* MgPa2O6 (magnesium protactinium oxide) [No. 162]: DFT (r2SCAN) average volume per atom 14.2 A^3/atom
* Ba2MnO4 [Pnma]: DFT (r2SCAN) formation enthalpy -2.61 eV per atom
* ErCl2 (erbium chloride) [No. 160]: r²SCAN+D4 (remark: 4f moments left out) maximum local magnetic moment 0.29 Bohr magnetons, magnetization 0.00 T, E(lowest non-FM order) − E(FM) -4 meV per magnetic atom
* MnTa3O6 (manganese tantalum oxide) [No. 182]: DFT (r2SCAN) bulk modulus 145 GPa